Simulation summary

formula	case	functional	remark	result
a-InZnO (In:Zn = 5:1)	metal atom (of those within 4 Å) whose 1s level changes most at interstitial H (charge +1)	LAK on r2SCAN geometries	such values missed their lab check; a learned potential made the glass; some sites include a lasting rearrangement of the glass	size of the quadrupole coupling C_Q of ⁶⁷Zn (mean over 7 sites where that is Zn) 26.8 MHz; size of the quadrupole coupling C_Q of ⁶⁷Zn (lowest of 7 sites where that is Zn) 16.9 MHz; size of the quadrupole coupling C_Q of ⁶⁷Zn (highest of 7 sites where that is Zn) 56.2 MHz; scatter (1σ) of the size of the quadrupole coupling C_Q of ⁶⁷Zn (over 7 sites where that is Zn) 15.0 MHz
amorphous oxide with a metal composition of In:Ga:Zn = 4:2:3	nearest metal to an H on metal at an O vacancy holding one H (charge -1; with two electrons trapped on metals)	LAK on r2SCAN geometries	such values missed their lab check; a learned potential made the glass; most sites may ionize in a larger cell; most sites are probably less stable than at charge +1	size of the quadrupole coupling C_Q of ⁶⁷Zn (mean over 8 sites where that is Zn) 21.8 MHz; size of the quadrupole coupling C_Q of ⁶⁷Zn (lowest of 8 sites where that is Zn) 14.4 MHz; size of the quadrupole coupling C_Q of ⁶⁷Zn (highest of 8 sites where that is Zn) 32.4 MHz; scatter (1σ) of the size of the quadrupole coupling C_Q of ⁶⁷Zn (over 8 sites where that is Zn) 6.2 MHz
amorphous oxide with a metal composition of In:Ga:Zn = 1:3:6	nearest metal to an H on metal at interstitial H (charge -1)	DFT (r2SCAN)	such values missed their lab check; a learned potential made the glass; some sites include a lasting rearrangement of the glass; most sites probably have a lower form	size of the quadrupole coupling C_Q of ⁶⁷Zn (mean over 23 sites where that is Zn) 20.8 MHz; size of the quadrupole coupling C_Q of ⁶⁷Zn (lowest of 23 sites where that is Zn) 8.3 MHz; size of the quadrupole coupling C_Q of ⁶⁷Zn (highest of 23 sites where that is Zn) 42.8 MHz; scatter (1σ) of the size of the quadrupole coupling C_Q of ⁶⁷Zn (over 23 sites where that is Zn) 7.8 MHz; size of the quadrupole coupling C_Q of ⁶⁷Zn (mean over the 18 sites where it's bonded to 3 O and 1 H) 22.0 MHz; size of the quadrupole coupling C_Q of ⁶⁷Zn (mean over the 5 sites where it's bonded to 4 O and 1 H) 16.5 MHz
amorphous oxide with a metal composition of In:Ga:Zn = 1:1:4	metal atom (of those within 4 Å) whose 1s level changes most at interstitial H (charge +1)	LAK on r2SCAN geometries	such values missed their lab check; a learned potential made the glass; some sites include a lasting rearrangement of the glass	size of the quadrupole coupling C_Q of ⁶⁷Zn (mean over 14 sites where that is Zn) 24.8 MHz; size of the quadrupole coupling C_Q of ⁶⁷Zn (lowest of 14 sites where that is Zn) 7.3 MHz; size of the quadrupole coupling C_Q of ⁶⁷Zn (highest of 14 sites where that is Zn) 57.8 MHz; scatter (1σ) of the size of the quadrupole coupling C_Q of ⁶⁷Zn (over 14 sites where that is Zn) 14.3 MHz; size of the quadrupole coupling C_Q of ⁷¹Ga (mean over 4 sites where that is Ga) 15.0 MHz; size of the quadrupole coupling C_Q of ⁷¹Ga (lowest of 4 sites where that is Ga) 7.7 MHz
a-InZnO (In:Zn = 1:1)	metal atom (of those within 4 Å) whose 1s level changes most at an O vacancy (charge +2)	HSE06 on r2SCAN geometries	such values missed their lab check; a learned potential made the glass; some sites include a lasting rearrangement of the glass	size of the quadrupole coupling C_Q of ⁶⁷Zn (mean over 17 sites where that is Zn) 40.0 MHz; size of the quadrupole coupling C_Q of ⁶⁷Zn (lowest of 17 sites where that is Zn) 10.5 MHz; size of the quadrupole coupling C_Q of ⁶⁷Zn (highest of 17 sites where that is Zn) 56.1 MHz; scatter (1σ) of the size of the quadrupole coupling C_Q of ⁶⁷Zn (over 17 sites where that is Zn) 15.9 MHz; size of the quadrupole coupling C_Q of ⁶⁷Zn (mean over the 7 sites where it's bonded to 3 O) 54.3 MHz; size of the quadrupole coupling C_Q of ⁶⁷Zn (mean over the 10 sites where it's bonded to 4 O) 30.1 MHz
amorphous In-Ga-Zn oxide (In:Ga:Zn = 4:1:1)	nearest metal to an H on metal at interstitial H (charge -1)	LAK on r2SCAN geometries	such values missed their lab check; a learned potential made the glass; some sites include a lasting rearrangement of the glass; most sites probably have a lower form	size of the quadrupole coupling C_Q of ⁶⁷Zn (mean over 10 sites where that is Zn) 25.3 MHz; size of the quadrupole coupling C_Q of ⁶⁷Zn (lowest of 10 sites where that is Zn) 18.2 MHz; size of the quadrupole coupling C_Q of ⁶⁷Zn (highest of 10 sites where that is Zn) 39.2 MHz; scatter (1σ) of the size of the quadrupole coupling C_Q of ⁶⁷Zn (over 10 sites where that is Zn) 7.1 MHz; size of the quadrupole coupling C_Q of ⁶⁷Zn (mean over the 7 sites where it's bonded to 3 O and 1 H) 26.1 MHz; size of the quadrupole coupling C_Q of ⁶⁷Zn (mean over the 3 sites where it's bonded to 4 O and 1 H) 23.3 MHz
amorphous oxide with a metal composition of In:Ga:Zn = 1:1:2	metal with a share of the trapped electrons at an O vacancy (charge 0)	HSE06 on r2SCAN geometries	such values missed their lab check; a learned potential made the glass; some sites may ionize in a larger cell; some sites include a lasting rearrangement of the glass	size of the quadrupole coupling C_Q of ⁶⁷Zn (mean over 10 sites where that is Zn) 19.8 MHz; size of the quadrupole coupling C_Q of ⁶⁷Zn (lowest of 10 sites where that is Zn) 9.0 MHz; size of the quadrupole coupling C_Q of ⁶⁷Zn (highest of 10 sites where that is Zn) 40.0 MHz; scatter (1σ) of the size of the quadrupole coupling C_Q of ⁶⁷Zn (over 10 sites where that is Zn) 10.7 MHz